0°-aligned MoSe₂ bilayer undergoing interlayer slip from AbA-BcB to AbA-CaC stacking, biaxially strained by +4%, stacking written from the bottom layer up, anion sites capitalized
functional: LDA
remark: not checked against measurements
shear-type domain boundary energy (Frenkel-Kontorova): 0.982 eV/nm
tensile-type domain boundary energy (Frenkel-Kontorova): 1.581 eV/nm
tensile domain wall width (Frenkel-Kontorova model): 4.65 nm

BF adsorbed on Ir(111)
functional: r²SCAN+rVV10//rev-vdW-DF2
remark: the same calculation in rev-vdW-DF2 missed its lab check
formation energy relative to BH₃(g), HF(g) and H₂(g): -3.57 eV

a-In₂O₃, O atom (bonded to 3 In; 3.26 Å from the defect) at an O vacancy holding two H (charge 0; as two H on metals; the missing O was bonded to 4 In; nearest metals In at 2.0 Å, In at 2.2 Å, In at 2.3 Å, In at 2.6 Å and In at 3.7 Å)
functional: r2SCAN
remark: not checked against measurements; a learned potential made the glass; with the core hole its sign may differ
O 1s binding energy shift without final-state effects, relative to the O average in the defect-free film: -0.33 eV
initial-state oxygen 1s core-electron binding energy minus that of the same atom without the defect: -0.03 eV

a-In–Ga–Zn–O with cation ratio In:Ga:Zn = 3:1:1, O atom (bonded to 3 In and 1 Zn; 3.05 Å from the defect) at an O vacancy (charge 0; the missing O was bonded to 3 In and 1 Ga; nearest metals In at 1.7 Å, Ga at 1.7 Å, In at 2.6 Å, In at 2.8 Å and In at 3.5 Å)
functional: HSE06 on r²SCAN geometries
remark: such values missed their lab check; a learned potential made the glass
¹⁷O quadrupolar coupling constant C_Q: -2.31 MHz

trigonal Pt₂Al₃ (space group #164), random substitution of aluminum by platinum, 10% of Al sites, equivalent to 6.0 per 100 total lattice sites
functional: r²SCAN on PBEsol geometries
g(EF), electronic density of states per atom at the Fermi level: 0.28 states/(eV atom)

O vacancy close to the interface between SiO₂ and 4H-SiC(112̄0), 4.9 Å from interface 1 in a-SiO₂, coordinated by 2 Si
functional: HSE06
remark: one site in one model; a metastable level; not converged with the cell's size; this method missed its lab check
thermodynamic charge-state transition energy (+2/+1) measured from the valence band top of 4H-SiC: 2.29 eV
ε(+2/+1) relative to the conduction band minimum of 4H-SiC, measured downward: 0.84 eV
(+2/+1) charge transition level above the VBM of amorphous SiO₂: 4.59 eV
depth of the (+2/+1) defect level below the conduction band edge of amorphous SiO₂: 2.88 eV

full-Heusler YPd₂Pb, relaxed using the r2SCAN functional
functional: r²SCAN + SOC
remark: the lattice has imaginary phonons at 295 K in one or more functionals
ballistic-limit conductance per cross-sectional area, current crossing the (001) plane: 0.507 ×10¹⁵ S/m²
ballistic-limit conductance per cross-sectional area, current crossing the (110) plane: 0.510 ×10¹⁵ S/m²
ballistic-limit conductance per cross-sectional area, current crossing the (111) plane: 0.519 ×10¹⁵ S/m²

Te-site vacancy in a freestanding trigonal-prismatic (2H) MoTe₂ monolayer
functional: r²SCAN+rVV10
remark: the carrier is lower when delocalised; such values missed their lab check
(+1/0) CTL above the VBM: -0.56 eV
(+1/0) CTL below the CBM: 1.73 eV
defect level ε(+1/0) with respect to the vacuum level: -5.63 eV

the gas-phase dissociative electron attachment e⁻ + InMe2(OH) → InMe2 + OH⁻
functional: ωB97M-V//ωB97X-D3(BJ)
remark: not checked against measurements
thermochemical reaction threshold ΔE(0 K): 2.29 eV

oxidative attack of H₂O₂ on the Si–Si bond of Si(SiH₃)F₂–SiH₃ (a cluster representing silicon) in water, 1 M etchant, +3 explicit H2O, multi-step oxidation
functional: LC-ωPBE-D3(BJ)/SMD//B3LYP-D4
remark: this method missed its lab check; the change with temperature is unreliable
log10 of the reaction rate per bond in 1/s from the Eyring equation at 80 °C with 1 M etchant: -0.6

(010) YF₃ surface, reaction Y* + 3 F* + 3 Ga(NMe2)3(g) → Y vacancy + Y(NMe2)3(g) + 3 GaF(NMe2)2(g) at a top Y atom (originally bonded to 8 F), 1.66 nm² slab cell
functional: r²SCAN+rVV10
remark: this method missed its lab check on which materials etch
overall energy of reaction per atom etched: 8.72 eV

w-AlN, Si_N, charge 0, spin 1/2, about C1 symmetry, nucleus: N with 4 Al at 1.87 to 1.89 Å, 3.13 Å from the atom with the most spin
functional: HSE06
isotropic part of the nitrogen-14 hyperfine tensor: 4.11 MHz
dipolar hyperfine coupling T of ¹⁴N (A∥ = A_iso + 2T): 1.31 MHz
¹⁴N quadrupole coupling constant e²qQ/h: -0.57 MHz
asymmetry parameter η: 0.85
site spin magnetisation (Voronoi-cell integration): 0.025 electrons
site-projected net spin of s character (PAW sphere): 0.002 electrons

amorphous HfO₂ with 6.7 OH/nm², tetrakis(dimethylamido)hafnium adsorbed on a full inhibitor layer of iodoethane (bound by EtI → C2H5* + I*; 1.7 per nm²), less one molecule per cell,, in-plane cell area 1.19 nm²
functional: rev-vdW-DF2//r²SCAN+rVV10
remark: not checked against measurements; includes a rearrangement of the surface; one patch of a glass that a learned potential made
ΔE_ads for the molecularly adsorbed state (negative = stable): -1.14 eV

OH⁻-mediated Ge–Si bond scission in the SiGe model cluster GeH₂(SiH₃)-SiH₃ in water, explicit solvation by 3 extra waters, 1 molar etchant, direct channel, not via an adduct
functional: ωB97M-V/SMD//B3LYP-D4
remark: this method missed its lab check
Gibbs free energy of association of the separated reactants into the reactant complex at 25 °C: 34.0 kJ/mol
ΔG(separated reactants → intermediate) at 25 °C, with the bond cleaved and a new substituent on the central atom: 106.9 kJ/mol
Gibbs free energy change from the isolated reactants to the second transition state (hydrogen transfer) at 25 °C: 121.0 kJ/mol
G_rel of the product complex (25 °C, reference: infinitely separated reactants): 27.4 kJ/mol

orthorhombic Pd₃Pb₂As (space group #36), r2SCAN-relaxed structure, c < b < a
functional: HSE06 + Boltzmann transport with a constant mean free path
remark: the same calculation in r2SCAN missed its lab check
apparent charge-carrier density from the modulus of the mean Hall constant at 295 K: 1.24 ×10²² cm⁻³
Hall mobility μH at 295 K per nanometer of mean free path: 2.04 cm²/Vs

gaseous Mo(OSiF(OSiH3)2)(OH)F4
functional: ωB97X-D3(BJ)
electric dipole magnitude: 3.80 D